Simulation summary

- Pb2TiSnO6 (Fm-3m), +1% uniaxial strain along [110]: PET-MAD-S 1.6 (machine-learned potential) energy relative to the unstrained structure 0.524 meV per atom, uniaxial stress (tension positive) 1.361 GPa
- tetragonal ordered Hf0.5Zr0.5N (P4/mmm), -1% isotropic strain within the (001) plane: PET-MAD-S 1.6 (machine-learned potential) energy relative to the unstrained structure 4.280 meV per atom, ⟨σ∥⟩ (tension positive) -5.920 GPa
- HfSiC2 (P63mc), +1.5% biaxial strain in the (10-10) plane, other dimensions held: r2SCAN energy relative to the unstrained structure 7.353 meV per atom, ⟨σ∥⟩ (tension positive) 5.810 GPa
- cubic ordered Ba0.5Sr0.5NbO3 (Fm-3m), +1% isotropic strain within the (001) plane: CHGNet 0.3.0 (machine-learned potential) energy relative to the unstrained structure 2.093 meV per atom, ⟨σ∥⟩ (tension positive) 2.579 GPa
- orthorhombic Ge6 Ti2 W1 (C222), -1.5% isotropic strain within the (001) plane: MACE-MPA-0 (machine-learned potential) energy relative to the unstrained structure 6.064 meV per atom, ⟨σ∥⟩ (tension positive) -4.248 GPa
- NiCo2SiGe (P-6m2), +3% biaxial strain in the (0001) plane, other dimensions held: SevenNet-l3i5 (machine-learned potential) energy relative to the unstrained structure 22.58 meV per atom, ⟨σ∥⟩ (tension positive) 9.639 GPa
- InGaAl2P4 (Pm), -0.75% uniaxial strain along [010]: GFN1-xTB (tight binding) energy relative to the unstrained structure 0.374 meV per atom, uniaxial stress (tension positive) -0.712 GPa
- orthorhombic O2 Si1 (P212121), -0.75% isotropic strain within the (100) plane: PET-OMAD-S (machine-learned potential) energy relative to the unstrained structure 0.228 meV per atom, ⟨σ∥⟩ (tension positive) -0.349 GPa
- orthorhombic Ba1 O3 Si1 (Amm2), +2% isotropic strain within the (001) plane: RPBE energy relative to the unstrained structure 6.972 meV per atom, ⟨σ∥⟩ (tension positive) 3.815 GPa
- double perovskite Ba2ZnWO6, +1.2% uniaxial deformation along [110]: PET-MAD-S 1.6+D3(BJ) (machine-learned potential) energy relative to the unstrained structure 1.007 meV per atom, uniaxial stress (tension positive) 2.012 GPa
- orthorhombic ordered Sn0.5Ge0.25Si0.25O2 (Cmmm), +1.2% uniaxial deformation along [001]: MACE-MPA-0 (machine-learned potential) energy relative to the unstrained structure 1.373 meV per atom, uniaxial stress (tension positive) 3.447 GPa
- TiNiSi-type MnNiGe, +2.4% uniaxial deformation along [010]: PET-OMat-S (machine-learned potential) energy relative to the unstrained structure 1.916 meV per atom, uniaxial stress (tension positive) 2.062 GPa
- hexagonal Ba1 Ni10 Zr1 (P6/mmm), +2% isotropic strain within the (0001) plane: CHGNet 0.3.0 (machine-learned potential) energy relative to the unstrained structure 8.005 meV per atom, ⟨σ∥⟩ (tension positive) 4.370 GPa
- Ta2O5 (Pmmn), -1.2% biaxial strain in the (001) plane: PBEsol energy relative to the unstrained structure 6.660 meV per atom, ⟨σ∥⟩ (tension positive) -6.101 GPa
- hexagonal Hf1 Mo1 N2 (P-6m2), -2% uniaxial deformation along [1-100]: MACE-MPA-0 (machine-learned potential) energy relative to the unstrained structure 4.809 meV per atom, uniaxial stress (tension positive) -7.171 GPa
- trigonal Ge2 Si3 Sn1 (P3m1), +3.6% isotropic strain within the (0001) plane: PET-OMat-S (machine-learned potential) energy relative to the unstrained structure 25.94 meV per atom, ⟨σ∥⟩ (tension positive) 4.501 GPa